DFT results

* Bi$_3$Se$_2$S$_2$ (C2/m): r2SCAN spin polarization P of the electric current (P < 0 for minority spin) 0.00 %, lowest intraband plasma frequency over all polarization directions 1.45 eV, largest principal value of the plasma frequency tensor 4.35 eV, resistivity–mean free path product 30.1 10⁻¹⁶ Ω m², resistivity–mean free path product along the most favorable axis 16.2 10⁻¹⁶ Ω m², resistivity × electron MFP, worst axis 95.5 10⁻¹⁶ Ω m²
* ScGe$_2$ (Cmcm): r2SCAN spin polarization P of the electric current (P < 0 for minority spin) 0.00 %, lowest intraband plasma frequency over all polarization directions 4.20 eV, largest principal value of the plasma frequency tensor 6.62 eV, resistivity–mean free path product 13.1 10⁻¹⁶ Ω m², resistivity–mean free path product along the most favorable axis 9.6 10⁻¹⁶ Ω m², resistivity × electron MFP, worst axis 20.1 10⁻¹⁶ Ω m²
* Ti$_2$InC (P6$_3$/mmc): r2SCAN spin polarization P of the electric current (P < 0 for minority spin) 0.00 %, lowest intraband plasma frequency over all polarization directions 1.74 eV, largest principal value of the plasma frequency tensor 4.24 eV, resistivity–mean free path product 19.9 10⁻¹⁶ Ω m², resistivity–mean free path product along the most favorable axis 14.4 10⁻¹⁶ Ω m², resistivity × electron MFP, worst axis 85.2 10⁻¹⁶ Ω m²
* Ni4SnAs3 (Imm2): r2SCAN spin polarization P of the electric current (P < 0 for minority spin) 0.00 %, lowest intraband plasma frequency over all polarization directions 4.65 eV, largest principal value of the plasma frequency tensor 5.69 eV, resistivity–mean free path product 11.7 10⁻¹⁶ Ω m², resistivity–mean free path product along the most favorable axis 10.3 10⁻¹⁶ Ω m², resistivity × electron MFP, worst axis 13.8 10⁻¹⁶ Ω m²
* SrNi$_3$S$_3$ (P6$_3$/m): r2SCAN+rVV10 spin polarization P of the electric current (P < 0 for minority spin) 0.00 %, rms Fermi velocity 3.70 10⁵ m/s, lowest intraband plasma frequency over all polarization directions 0.66 eV, resistivity–mean free path product 26.7 10⁻¹⁶ Ω m², resistivity–mean free path product along the most favorable axis 9.3 10⁻¹⁶ Ω m², resistivity × electron MFP, worst axis 413.1 10⁻¹⁶ Ω m²
* Sc$_2$NiS (Cmcm): r2SCAN spin polarization P of the electric current (P < 0 for minority spin) 0.00 %, lowest intraband plasma frequency over all polarization directions 1.54 eV, largest principal value of the plasma frequency tensor 4.01 eV, resistivity–mean free path product 15.4 10⁻¹⁶ Ω m², resistivity–mean free path product along the most favorable axis 11.2 10⁻¹⁶ Ω m², resistivity × electron MFP, worst axis 54.7 10⁻¹⁶ Ω m²
* ZrCu$_4$Si$_3$ (P4/mmm): r2SCAN spin polarization P of the electric current (P < 0 for minority spin) 0.00 %, lowest intraband plasma frequency over all polarization directions 3.59 eV, largest principal value of the plasma frequency tensor 5.79 eV, resistivity–mean free path product 16.2 10⁻¹⁶ Ω m², resistivity–mean free path product along the most favorable axis 13.1 10⁻¹⁶ Ω m², resistivity × electron MFP, worst axis 31.3 10⁻¹⁶ Ω m²
* Sr$_3$ReN$_4$ (Fmm2): r2SCAN spin polarization P of the electric current (P < 0 for minority spin) 0.00 %, lowest intraband plasma frequency over all polarization directions 2.16 eV, largest principal value of the plasma frequency tensor 3.15 eV, resistivity–mean free path product 25.1 10⁻¹⁶ Ω m², resistivity–mean free path product along the most favorable axis 18.3 10⁻¹⁶ Ω m², resistivity × electron MFP, worst axis 31.2 10⁻¹⁶ Ω m²
* TaCo$_2$Al$_5$ (I4/mmm): r2SCAN spin polarization P of the electric current (P < 0 for minority spin) 0.00 %, lowest intraband plasma frequency over all polarization directions 1.74 eV, largest principal value of the plasma frequency tensor 2.00 eV, resistivity–mean free path product 57.3 10⁻¹⁶ Ω m², resistivity–mean free path product along the most favorable axis 44.5 10⁻¹⁶ Ω m², resistivity × electron MFP, worst axis 66.9 10⁻¹⁶ Ω m²
* Y$_3$AlN (Pm$\bar{3}$m): r2SCAN spin polarization P of the electric current (P < 0 for minority spin) 0.00 %, lowest intraband plasma frequency over all polarization directions 3.21 eV, largest principal value of the plasma frequency tensor 3.21 eV, resistivity–mean free path product 22.4 10⁻¹⁶ Ω m², resistivity–mean free path product along the most favorable axis 22.4 10⁻¹⁶ Ω m², resistivity × electron MFP, worst axis 22.4 10⁻¹⁶ Ω m²
* BaSbAs (P2$_1$/m): r2SCAN spin polarization P of the electric current (P < 0 for minority spin) 0.00 %, lowest intraband plasma frequency over all polarization directions 0.89 eV, largest principal value of the plasma frequency tensor 4.05 eV, resistivity–mean free path product 40.8 10⁻¹⁶ Ω m², resistivity–mean free path product along the most favorable axis 23.9 10⁻¹⁶ Ω m², resistivity × electron MFP, worst axis 205.1 10⁻¹⁶ Ω m²
* LuCuIn (P$\bar{6}$2m): r2SCAN+rVV10 spin polarization P of the electric current (P < 0 for minority spin) 0.00 %, rms Fermi velocity 6.35 10⁵ m/s, lowest intraband plasma frequency over all polarization directions 2.67 eV, resistivity–mean free path product 19.5 10⁻¹⁶ Ω m², resistivity–mean free path product along the most favorable axis 9.5 10⁻¹⁶ Ω m², resistivity × electron MFP, worst axis 41.7 10⁻¹⁶ Ω m²
* Nb$_3$B$_2$ (P4/mbm): r2SCAN+rVV10 spin polarization P of the electric current (P < 0 for minority spin) 0.00 %, rms Fermi velocity 6.21 10⁵ m/s, lowest intraband plasma frequency over all polarization directions 4.24 eV, resistivity–mean free path product 14.7 10⁻¹⁶ Ω m², resistivity–mean free path product along the most favorable axis 11.2 10⁻¹⁶ Ω m², resistivity × electron MFP, worst axis 17.4 10⁻¹⁶ Ω m²
* Pb$_2$BiTe$_2$Se$_2$ (C2/m): r2SCAN+rVV10 spin polarization P of the electric current (P < 0 for minority spin) 0.00 %, rms Fermi velocity 4.47 10⁵ m/s, lowest intraband plasma frequency over all polarization directions 0.80 eV, resistivity–mean free path product 49.2 10⁻¹⁶ Ω m², resistivity–mean free path product along the most favorable axis 33.4 10⁻¹⁶ Ω m², resistivity × electron MFP, worst axis 298.2 10⁻¹⁶ Ω m²
* TlHf$_3$S$_6$ (P$\bar{3}$m1): r2SCAN spin polarization P of the electric current (P < 0 for minority spin) 0.00 %, lowest intraband plasma frequency over all polarization directions 0.17 eV, largest principal value of the plasma frequency tensor 2.90 eV, resistivity–mean free path product 41.3 10⁻¹⁶ Ω m², resistivity–mean free path product along the most favorable axis 27.6 10⁻¹⁶ Ω m², rms Fermi velocity 4.48 10⁵ m/s
* Y$_2$Zn$_2$Te (P$\bar{6}$m2): r2SCAN+rVV10 spin polarization P of the electric current (P < 0 for minority spin) 0.00 %, rms Fermi velocity 3.62 10⁵ m/s, lowest intraband plasma frequency over all polarization directions 2.09 eV, resistivity–mean free path product 23.4 10⁻¹⁶ Ω m², resistivity–mean free path product along the most favorable axis 19.5 10⁻¹⁶ Ω m², resistivity × electron MFP, worst axis 39.1 10⁻¹⁶ Ω m²
* Ag$_3$Sb (Pmmn): r2SCAN spin polarization P of the electric current (P < 0 for minority spin) 0.00 %, lowest intraband plasma frequency over all polarization directions 3.02 eV, largest principal value of the plasma frequency tensor 3.64 eV, resistivity–mean free path product 30.3 10⁻¹⁶ Ω m², resistivity–mean free path product along the most favorable axis 24.4 10⁻¹⁶ Ω m², resistivity × electron MFP, worst axis 37.3 10⁻¹⁶ Ω m²
* TaN (P$\bar{6}$2m): r2SCAN spin polarization P of the electric current (P < 0 for minority spin) 0.00 %, lowest intraband plasma frequency over all polarization directions 3.21 eV, largest principal value of the plasma frequency tensor 3.26 eV, resistivity–mean free path product 36.2 10⁻¹⁶ Ω m², resistivity–mean free path product along the most favorable axis 34.8 10⁻¹⁶ Ω m², resistivity × electron MFP, worst axis 39.5 10⁻¹⁶ Ω m²
* Zr$_2$Ni$_2$In (P4/mbm): r2SCAN spin polarization P of the electric current (P < 0 for minority spin) 0.00 %, lowest intraband plasma frequency over all polarization directions 2.38 eV, largest principal value of the plasma frequency tensor 4.98 eV, resistivity–mean free path product 16.1 10⁻¹⁶ Ω m², resistivity–mean free path product along the most favorable axis 8.3 10⁻¹⁶ Ω m², resistivity × electron MFP, worst axis 30.3 10⁻¹⁶ Ω m²
* Pb$_2$Sn$_2$As$_3$ (R$\bar{3}$m): r2SCAN spin polarization P of the electric current (P < 0 for minority spin) 0.00 %, lowest intraband plasma frequency over all polarization directions 3.21 eV, largest principal value of the plasma frequency tensor 4.08 eV, resistivity–mean free path product 26.4 10⁻¹⁶ Ω m², resistivity–mean free path product along the most favorable axis 23.4 10⁻¹⁶ Ω m², resistivity × electron MFP, worst axis 35.1 10⁻¹⁶ Ω m²
* MoAlSi (I4mm): r2SCAN spin polarization P of the electric current (P < 0 for minority spin) 0.00 %, lowest intraband plasma frequency over all polarization directions 2.99 eV, largest principal value of the plasma frequency tensor 3.66 eV, resistivity–mean free path product 13.3 10⁻¹⁶ Ω m², resistivity–mean free path product along the most favorable axis 11.9 10⁻¹⁶ Ω m², resistivity × electron MFP, worst axis 17.6 10⁻¹⁶ Ω m²
* Zr$_2$TiN (P6$_3$/mmc): r2SCAN spin polarization P of the electric current (P < 0 for minority spin) 0.00 %, lowest intraband plasma frequency over all polarization directions 3.07 eV, largest principal value of the plasma frequency tensor 3.36 eV, resistivity–mean free path product 15.5 10⁻¹⁶ Ω m², resistivity–mean free path product along the most favorable axis 14.7 10⁻¹⁶ Ω m², resistivity × electron MFP, worst axis 17.5 10⁻¹⁶ Ω m²
* Ca$_3$RhC$_4$ (Immm): r2SCAN spin polarization P of the electric current (P < 0 for minority spin) 0.00 %, lowest intraband plasma frequency over all polarization directions 1.42 eV, largest principal value of the plasma frequency tensor 4.97 eV, resistivity–mean free path product 16.8 10⁻¹⁶ Ω m², resistivity–mean free path product along the most favorable axis 8.6 10⁻¹⁶ Ω m², resistivity × electron MFP, worst axis 77.1 10⁻¹⁶ Ω m²
* Ca$_3$Au (Pnma): r2SCAN spin polarization P of the electric current (P < 0 for minority spin) 0.00 %, lowest intraband plasma frequency over all polarization directions 2.70 eV, largest principal value of the plasma frequency tensor 3.11 eV, resistivity–mean free path product 22.5 10⁻¹⁶ Ω m², resistivity–mean free path product along the most favorable axis 19.4 10⁻¹⁶ Ω m², resistivity × electron MFP, worst axis 26.6 10⁻¹⁶ Ω m²
* Ti2VPd (Fm-3m): r2SCAN spin polarization P of the electric current (P < 0 for minority spin) -34 %, lowest intraband plasma frequency over all polarization directions 3.32 eV, largest principal value of the plasma frequency tensor 3.32 eV, resistivity–mean free path product 12.8 10⁻¹⁶ Ω m², resistivity–mean free path product along the most favorable axis 12.8 10⁻¹⁶ Ω m², resistivity × electron MFP, worst axis 12.8 10⁻¹⁶ Ω m²
* zeta-Ti$_4$N$_3$: r2SCAN spin polarization P of the electric current (P < 0 for minority spin) 0.00 %, lowest intraband plasma frequency over all polarization directions 3.29 eV, largest principal value of the plasma frequency tensor 3.96 eV, resistivity–mean free path product 13.7 10⁻¹⁶ Ω m², resistivity–mean free path product along the most favorable axis 11.3 10⁻¹⁶ Ω m², resistivity × electron MFP, worst axis 15.2 10⁻¹⁶ Ω m²
* HfZrSb (P4/nmm): r2SCAN spin polarization P of the electric current (P < 0 for minority spin) 0.00 %, lowest intraband plasma frequency over all polarization directions 2.29 eV, largest principal value of the plasma frequency tensor 4.48 eV, resistivity–mean free path product 18.0 10⁻¹⁶ Ω m², resistivity–mean free path product along the most favorable axis 14.2 10⁻¹⁶ Ω m², resistivity × electron MFP, worst axis 37.5 10⁻¹⁶ Ω m²
* Ti$_2$Al$_3$ (P4/m): r2SCAN spin polarization P of the electric current (P < 0 for minority spin) 0.00 %, lowest intraband plasma frequency over all polarization directions 3.06 eV, largest principal value of the plasma frequency tensor 3.42 eV, resistivity–mean free path product 16.0 10⁻¹⁶ Ω m², resistivity–mean free path product along the most favorable axis 15.7 10⁻¹⁶ Ω m², resistivity × electron MFP, worst axis 16.1 10⁻¹⁶ Ω m²
* Sr$_2$ZrNb$_4$O$_9$ (P4/mmm): r2SCAN spin polarization P of the electric current (P < 0 for minority spin) 0.00 %, lowest intraband plasma frequency over all polarization directions 0.83 eV, largest principal value of the plasma frequency tensor 2.59 eV, resistivity–mean free path product 45.4 10⁻¹⁶ Ω m², resistivity–mean free path product along the most favorable axis 33.6 10⁻¹⁶ Ω m², resistivity × electron MFP, worst axis 150.7 10⁻¹⁶ Ω m²
* Sr$_2$Si$_3$ (Cmcm): r2SCAN spin polarization P of the electric current (P < 0 for minority spin) 0.00 %, lowest intraband plasma frequency over all polarization directions 1.49 eV, largest principal value of the plasma frequency tensor 5.19 eV, resistivity–mean free path product 23.7 10⁻¹⁶ Ω m², resistivity–mean free path product along the most favorable axis 10.3 10⁻¹⁶ Ω m², resistivity × electron MFP, worst axis 103.7 10⁻¹⁶ Ω m²
* MgAu$_2$ (Pnma): r2SCAN+rVV10 spin polarization P of the electric current (P < 0 for minority spin) 0.00 %, rms Fermi velocity 11.25 10⁵ m/s, lowest intraband plasma frequency over all polarization directions 6.82 eV, resistivity–mean free path product 11.6 10⁻¹⁶ Ω m², resistivity–mean free path product along the most favorable axis 10.8 10⁻¹⁶ Ω m², resistivity × electron MFP, worst axis 12.1 10⁻¹⁶ Ω m²
* KSrN$_4$ (C2/m): r2SCAN+rVV10 spin polarization P of the electric current (P < 0 for minority spin) 0.00 %, rms Fermi velocity 2.57 10⁵ m/s, lowest intraband plasma frequency over all polarization directions 1.04 eV, resistivity–mean free path product 63.2 10⁻¹⁶ Ω m², resistivity–mean free path product along the most favorable axis 50.1 10⁻¹⁶ Ω m², resistivity × electron MFP, worst axis 110.3 10⁻¹⁶ Ω m²